First-principles data

Mg6VO8 [Fm-3m] by r2SCAN+U -> B_0 150 GPa
In2O3 [R-3m], (0001) surface by band alignment in G0W0 (on r2SCAN's bands) -> IP (G0W0) 8.80 eV, one-shot GW electron affinity at the most stable facet 6.21 eV [experiment: In2O3 (Ia-3): ionisation energy = 8.15 eV, electron affinity = 4.5 eV]